Simulation summary

formula & system & method & remark & total electron-impact ionization cross section Q$_{ion}$(50 eV) [Å²] & total electron-impact ionization cross section Q$_{ion}$(70 eV) [Å²] & total electron-impact ionization cross section Q$_{ion}$(100 eV) [Å²] & total electron-impact ionization cross section Q$_{ion}$(200 eV) [Å²] & total electron-impact ionization cross section Q$_{ion}$(500 eV) [Å²] & total electron-impact ionization cross section Q$_{ion}$(1000 eV) [Å²] \\
\hline
gaseous Rh(CO)(N2) & name: carbonyl(dinitrogen)rhodium & binary-encounter-Bethe (BEB) theory on G0W0 levels//ωB97X-D3(BJ) & not checked against measurements & 12.1 & 12.9 & 12.9 & 10.8 & 6.60 & 4.07 \\
gaseous AlH(nBu) & name: butylhydridoaluminium & binary-encounter-Bethe (BEB) theory on G0W0 levels//ωB97X-D3(BJ) & not checked against measurements & 15.6 & 16.0 & 15.2 & 11.5 & 6.57 & 3.93 \\
gaseous Ir(acac)(C4H6) & name: (acetylacetonato)(butadiene)iridium & binary-encounter-Bethe (BEB) theory on G0W0 levels//ωB97X-D3(BJ) & not checked against measurements & 33.6 & 35.3 & 34.4 & 27.4 & 16.2 & 9.81 \\
gaseous Co(MeCp)(chd) & name: (1,3-cyclohexadiene)(methylcyclopentadienyl)cobalt & binary-encounter-Bethe (BEB) theory on Hartree-Fock orbitals with an ωB97M-V threshold & not checked against measurements; its ionization threshold is unsure & 27.2 & 29.4 & 29.3 & 24.2 & 14.7 & 9.07 \\
gaseous Co(CO)(NO)(PMe3) & name: carbonyl(nitrosyl)(trimethylphosphine)cobalt & binary-encounter-Bethe (BEB) theory on G0W0 levels//ωB97X-D3(BJ) & not checked against measurements; spin-contaminated & 21.7 & 23.6 & 23.6 & 19.8 & 12.3 & 7.66 \\
gaseous Pt(MeCp)Me & name: methyl(methylcyclopentadienyl)platinum & binary-encounter-Bethe (BEB) theory on G0W0 levels//ωB97X-D3(BJ) & not checked against measurements; a ground state's spin is unsure & 26.0 & 27.0 & 26.0 & 20.4 & 11.9 & 7.22 \\
gaseous Ir(MeCp)(C4H6) & name: (butadiene)(methylcyclopentadienyl)iridium & binary-encounter-Bethe (BEB) theory on G0W0 levels//ωB97X-D3(BJ) & not checked against measurements & 33.1 & 34.4 & 33.0 & 25.8 & 15.0 & 9.07 \\
gaseous BMe(OMe) & name: methoxo(methyl)boron & binary-encounter-Bethe (BEB) theory on G0W0 levels//ωB97X-D3(BJ) & not checked against measurements & 9.30 & 9.90 & 9.68 & 7.74 & 4.57 & 2.78 \\